Simulation summary

When K₂Co₂Zn₄O₇ (Pnnm, no. 58) is calculated with PBE+U, the net magnetic moment μ is 0.00 Bohr magnetons per atom.
We ran MEAM (force field) on hexagonal close-packed Pd and found that its stiffness matrix element C44 is 40.24 GPa.
When a nanosheet of ScGeSbTe₄ is calculated with GGA-PBEsol, the calculated bandgap energy is 0.35 eV.
When C (Fd-3m) (-1.5% biaxial strain in the (001) plane, other dimensions held) is calculated with r²SCAN (remark: without LO-TO splitting), the top zone-centre optical mode is 1366 cm⁻¹. Experimentally, unstrained C (diamond, Fd-3m) has a highest zone-centre phonon of 1332 cm⁻¹ (single crystal, Raman).
When Y₃GeN₃O₂ (Fmm2, no. 42) (+0.75% (001) biaxial strain) is calculated with CHGNet 0.3.0 (machine-learned potential), the V/N is 13.2 Å^3/atom.
When ordered W₀.₅Mo₀.₅O₃ (P4mm, no. 99) (-0.8% uniaxial deformation along [100]) is calculated with HSEsol, the calculated smallest direct gap is 1.138 eV.
When ordered Hf₀.₅Zr₀.₅O₂ (R3̄m, no. 166) is calculated with GGA-PBE, the calculated bandgap energy is 3.46 eV.
When Sr2HfSnO6 (P4/mmm) (at 2 GPa) is calculated with HSE06@PBE, the calculated bandgap energy is 4.65 eV.
When Mo2N (I41/amd) is calculated with GGA-PBEsol, the a-axis lattice constant is 4.216 Å, the c lattice constant is 7.958 Å, the theoretical density is 9.671 g/cm^3 and the average nearest-neighbor distance is 2.075 Å. When Mo2N (I41/amd) is measured, a = 4.21, c = 8.06 Å (tetragonal) and the density is 9.3 g/cm³ (β, tetragonal).
When GaSb₃As₄ (R3m, no. 160) is calculated with MACE-MPA-0 (machine-learned potential) (remark: without LO-TO splitting), the top zone-centre optical mode is 228 cm⁻¹.
When Ag2CdSiSe4 (Fmm2) is calculated with GGA-PBEsol, the theoretical density is 5.579 g/cm^3 and the average nearest-neighbor distance is 2.421 Å.
When FeCoPtNi (Pmmm, no. 47) is calculated with MACE-MPA-0 (machine-learned potential), the V/N is 12.6 Å^3/atom.